Computed values

With GGA-PBE, we obtain for a nanosheet of TiSe2 an electron affinity of 5.57 eV. Calculations on NaBiF4(11-20) surface (R-3m) (6.2 Å film) with GGA-PBEsol yield an electron affinity of 2.75 eV. With rSCAN, we obtain for a sheet of PtS2 an electron affinity of 4.64 eV. Calculations on GaCl2(001) surface (Pnna) (14.2 Å film) with GGA-PBE yield an electron affinity of 3.30 eV. With r²SCAN, we obtain for a (100)-cut slab of Y2O3 (about 11 Å thick) an electron affinity of 1.33 eV. With r²SCAN, we obtain for a sheet of GeBi2Te4 (R3m) (2 layers) (remark: doubtful) an electron affinity of 4.18 eV. Calculations on a sheet of MoW3S4Te4 with GGA-PBE (remark: doubtful) yield an electron affinity of 4.59 eV. Calculations on a sheet of HgSbSe3 with GGA-PBEsol yield an electron affinity of 4.96 eV.